Q: What does r2SCAN+U give for the monoclinic Sr2CoWO6 (010) surface (terminated by O over O, from the bulk band edges)?
A: The electron affinity (EA) is 3.38 eV.

Q: What does r2SCAN give for the NaCu2(SeO4)2(OH)2 (20-1) surface [No. 12] (terminated by O over O, Se and H, from the bulk band edges)?
A: The electron affinity (EA) is 7.91 eV.

Q: What does r2SCAN give for the (210) surface of KH [Fm-3m] (ending in KH over KH, from the bulk band edges)?
A: The electron affinity (EA) is 0.22 eV.

Q: What does r2SCAN+rVV10 give for the (010) surface of K2MnS2 [Ibam] (ending in K over S, from the bulk band edges)?
A: The electron affinity (EA) is 0.48 eV.

Task: estimate the r2SCAN+U result for the cubic RbNiF3 (210) surface (terminated by 0.5 F (out of NiF2) over RbF0.5 (out of RbF) and NiF2, from the bulk band edges).
Answer: electron affinity (EA) 1.97 eV

Task: estimate the HSE06 result for the Ag2HfTe3 (20-1) surface [No. 12] (terminated by Te over Te and HfTe, from the bulk band edges).
Answer: electron affinity (EA) 4.20 eV

Task: estimate the r2SCAN result for the (001) surface of CaSn2O5 [P-1] (ending in half a plane of Sn over O, from the bulk band edges).
Answer: electron affinity (EA) 4.76 eV

Q: What does HSE06 give for the (110) surface of Al2SbAs [I-42d] (ending in Al over SbAs, from the bulk band edges)?
A: The electron affinity (EA) is 3.62 eV.

Q: What does HSE06 give for the orthorhombic Sr2Ge (100) surface [No. 62] (terminated by Sr over Sr, from the bulk band edges)?
A: The electron affinity (EA) is 1.52 eV.

Q: What does HSE06 give for the CaFe2O(BO3)2 (10-14) surface [No. 155] (terminated by O over Fe, from the bulk band edges)?
A: The electron affinity (EA) is 3.61 eV.

Task: estimate the r2SCAN+U result for the BaYFe2O5 (102) surface [No. 123] (terminated by a half-occupied layer of O over O and O, from the bulk band edges).
Answer: electron affinity (EA) 3.09 eV

Q: What does r2SCAN give for the MgNi2O4 (101) surface [No. 88] (terminated by a half-occupied layer of Ni over Mg, from the bulk band edges)?
A: The electron affinity (EA) is 3.52 eV.

Q: What does r2SCAN give for the Sr4RuO6 (10-11) surface [No. 167] (terminated by Sr over O, from the bulk band edges)?
A: The electron affinity (EA) is 2.18 eV.

Task: estimate the r2SCAN+U result for the Mg5NiO6 (10-1) surface [No. 12] (terminated by Mg5NiO6 over Mg5NiO6, from the bulk band edges).
Answer: electron affinity (EA) 0.81 eV

Task: estimate the HSE06 result for the (100) surface of CuC4ONH7Cl [C2/m] (ending in O (out of CuC2ONH2) over H (out of 3 H), C, CH2, 2 H (out of 3 H), CuC2NH2 (out of CuC2ONH2) and 2 Cl, from the bulk band edges).
Answer: electron affinity (EA) 1.96 eV

Q: What does r2SCAN+rVV10 give for the (010) surface of CdZn3Se4 [Amm2] (ending in CdZnSe2 over Se, from the bulk band edges)?
A: The electron affinity (EA) is 4.36 eV.

Task: estimate the r2SCAN result for the AgInW2O8 (100) surface [No. 13] (terminated by a half-occupied layer of Ag over O, from the bulk band edges).
Answer: electron affinity (EA) 2.36 eV

Q: What does HSE06 give for the C14H9CuNO5 (100) surface [No. 4] (terminated by H (out of C3H3) over H (out of CH), 2 C (out of C3H2), H, CH2 (out of C3H2), N, C, C (out of CH), C3H2 (out of C3H3) and C, from the bulk band edges)?
A: The electron affinity (EA) is 1.60 eV.

Task: estimate the HSE06 result for the Cu3VTe3S (02-21) surface [No. 160] (terminated by Cu over 2 Cu, from the bulk band edges).
Answer: electron affinity (EA) 4.78 eV

Q: What does r2SCAN+U give for the CaCoSi2O6 (110) surface [No. 15] (terminated by O (out of SiO2) over SiO (out of SiO2) and O, from the bulk band edges)?
A: The electron affinity (EA) is 3.52 eV.

Q: What does r2SCAN give for the BaMnO2Se (010) surface [No. 63] (terminated by Se over Ba, from the bulk band edges)?
A: The electron affinity (EA) is 4.61 eV.

Q: What does HSE06 give for the (331) surface of vacancy-ordered double perovskite Rb2ZrCl6 [Fm-3m] (ending in 2 Cl (out of RbCl3) over RbCl (out of RbCl3) and Zr, from the bulk band edges)?
A: The electron affinity (EA) is 3.28 eV.

Q: What does r2SCAN+rVV10 give for the BaZnS2 (001) surface [No. 62] (terminated by S over Ba, from the bulk band edges)?
A: The electron affinity (EA) is 3.32 eV.

Measurements on Si (cubic, Fd-3m) find an electron affinity of 4.05 eV.
Q: What does HSE06 give for the type-I clathrate Si (211) surface [No. 223] (terminated by a half-occupied layer of Si over Si, Si, 3 Si and 2 Si, from the bulk band edges)?
A: The electron affinity (EA) is 3.87 eV.